First-principles data

| Compound | Symmetry | Case | Functional | Remark | Result | lab value |
|---|---|---|---|---|---|---|
| Ba$_2$Ag$_3$In$_6$ | P$\bar{6}$2m | - | PET-OMAD-S (machine-learned potential) | - | volume per atom 26.9 Å³/atom | - |
| HfPdCu | I4mm | (110) surface, 11.9 Å film | HSE06 hybrid DFT | - | electronic DOS in a window of about ±0.2 eV centered on the Fermi energy 0.394 states/eV per atom | - |
| Au$_2$AgSn$_4$(10$\bar{1}$1) | R$\bar{3}$m | 7.8 Å slab | DFT-LDA | doubtful | vacuum work function 4.30 eV | - |
| Ca$_3$Ir$_2$Si$_4$ | C2/m | calcium-site tantalum (8-fold site), substitution level 1/9 | DFT-LDA | doubtful: it includes the strain energy of another functional's geometry | ΔE$_{sub}$ 2.17 eV | - |
| anti-K2NiF4-type Ca$_4$Bi$_2$O | - | - | DFT-LDA | - | calculated largest E$_g$ near the Fermi energy 0.757 eV; calculated electronic gap between occupied and empty levels 0.757 eV | - |
| SrCaPtAl(11$\bar{2}$0) | R3m | 12.9 Å slab | r2SCAN meta-GGA | - | surface energy per unit area 0.76 J/m² | - |
| Ca$_2$HfPt$_7$P$_3$ | I$\bar{4}$m2 | neutral calcium on the platinum site (site 3 of 4), 26 atoms per supercell | r2SCAN meta-GGA | - | electronic DOS in a window of about ±0.4 eV centered on the Fermi energy 0.339 states/eV per atom | - |
| UBiTe(100) | P4/nmm | 8.7 Å slab | PBEsol+D4 | - | vacuum work function 4.01 eV | - |
| CaCu$_3$S$_3$ | R$\bar{3}$ | calcium-site scandium, substitution level 1/8 | DFT-LDA | - | electronic DOS in a window of about ±0.4 eV centered on the Fermi energy 0.597 states/eV per atom | - |
| MnFe$_3$Ni$_2$(001) | C2/m | 10.4 Å slab | DFT (PBEsol) | doubtful | net magnetic moment μ 1.46 μB/atom | - |
| ZrBi(100) | P4/nmm | 11.9 Å slab | DFT-LDA | - | electronic DOS in a window of about ±0.2 eV centered on the Fermi energy 0.660 states/eV per atom | - |
| Ti$_4$MnSe$_8$ | R$\bar{3}$m | selenium-site arsenic (3-fold site), substitution level 1/16 | v2-sregTM | - | electronic DOS in a window of about ±0.4 eV centered on the Fermi energy 0.472 states/eV per atom; spin polarization around the Fermi energy -5.03 %; net μ$_{spin}$ per cell 8.606 μ_B; highest spin moment of any atom 4.084 μ_B | - |
| Ag$_2$HgSiOTe$_3$ | Cm | - | r2SCAN meta-GGA | - | volume per atom 28.3 Å³/atom | - |
| MgPt$_3$O$_8$ | R$\bar{3}$m | neutral copper at an interstitial site, supercell size: 48 atoms, reference: pure elements | r²SCAN+D3(BJ) | - | defect formation enthalpy ΔH$_f$ -1.82 eV | - |
| Ga$_2$AlB$_2$P$_5$(010) | Cm | 5.3 Å slab | r2SCAN meta-GGA | - | CBM depth below vacuum 5.30 eV | - |
| SrPdSb(11$\bar{2}$0) | P$\bar{6}$m2 | 11.3 Å slab | optB86b-vdW | - | electronic DOS in a window of about ±0.2 eV centered on the Fermi energy 0.635 states/eV per atom | - |
| RuNiGaAl | Pmmm | - | SevenNet-l3i5 (machine-learned potential) | - | bulk modulus 178 GPa | - |
| TiV5 | C2/m | Sc substituting for Ti, 1 in 4 | optB88-vdW | doubtful: it includes the strain energy of another functional's geometry | ΔE$_{sub}$ 0.71 eV | - |
| NaHf3O6 | Cm | - | r2SCAN meta-GGA | - | E$_{form}$ -3.38 eV atom⁻¹ | - |
| MAX-phase V$_2$GaC | - | carbon-site fluorine, substitution level 1/8 | PET-MAD-S 1.6 (machine-learned potential) | - | ΔE$_{sub}$ -0.05 eV | - |
| Ag$_6$Cu | R$\bar{3}$m | - | DFT (PBEsol) | - | electronic DOS in a window of about ±0.4 eV centered on the Fermi energy 0.261 states/eV per atom | - |
| HfCoNiGa | F$\bar{4}$3m | gallium-site aluminum, substitution level 1/8 | DFT (PBEsol) | - | ΔE$_{sub}$ -0.29 eV | - |
| WMoSe$_3$Te | Pmm2 | selenium-site phosphorus (site 2 of 3), substitution level 1/12 | r²SCAN+D3(BJ) | - | unit-cell edge length a 3.367 Å; cell length b 13.13 Å; lattice parameter c 5.823 Å; mean dopant–neighbour distance over the 3 closest atoms 2.408 Å; ΔV/V (per-atom volumes) -1.509 % | - |
| BaCaIr$_2$N$_2$ | P$\bar{4}$m2 | neutral nitrogen interstitial, supercell size: 24 atoms, reference: pure elements | DFT-LDA | doubtful: it includes the strain energy of another functional's geometry | defect formation enthalpy ΔH$_f$ 0.03 eV | - |
| CaPtAuAl$_2$ | P4/nmm | neutral gold on the calcium site, 30 atoms per supercell | HSE06 hybrid DFT | - | electronic DOS in a window of about ±0.4 eV centered on the Fermi energy 0.387 states/eV per atom | - |
| Zr$_2$PdAl$_3$ | R$\bar{3}$m | zirconium-site yttrium, substitution level 1/8 | DFT (PBEsol) | - | ΔE$_{sub}$ 0.24 eV | - |
| Sr$_2$Pd$_3$CuZn$_4$ | P$\bar{4}$m2 | - | PET-MAD-S 1.6 (machine-learned potential) | - | Voigt–Reuss–Hill shear modulus 16.44 GPa; isotropic Young's modulus in the Voigt–Reuss–Hill (VRH) scheme 45.80 GPa; C$_{11}$ 102.6 GPa; C$_{12}$ 40.63 GPa; C$_{13}$ 65.31 GPa; C$_{33}$ 96.90 GPa | - |
| PdZnF$_6$(11$\bar{2}$0) | R$\bar{3}$ | 5.0 Å slab | HSE06 hybrid DFT | - | CBM depth below vacuum 6.47 eV | - |
| Ti$_3$TaRu$_4$(110) | P4/mmm | 10.9 Å slab | BEEF-vdW | doubtful: it includes the strain energy of another functional's geometry | surface energy per unit area 2.49 J/m² | - |
| spinel Ni$_2$GeO$_4$ | - | germanium-site copper, substitution level 1/8 | r2SCAN meta-GGA | doubtful | net μ$_{spin}$ per cell 29 μ_B; highest spin moment of any atom 1.671 μ_B | - |
| tetragonal SrTiO3 | I4/mcm | - | r2SCAN meta-GGA | - | E$_{form}$ -3.50 eV atom⁻¹ | SrTiO3 (cubic, Pm-3m): formation enthalpy -1670.7 kJ/mol, or -3.4631 eV/atom (298 K) |
| ZnAl2Se4 | I-42m | Sn substituting for Al, 1 in 10 | r2SCAN meta-GGA | - | unit-cell edge length a 5.502 Å; lattice parameter c 11.35 Å; mean dopant–neighbour distance over the 4 closest atoms 2.714 Å; ΔV/V (per-atom volumes) 2.385 % | - |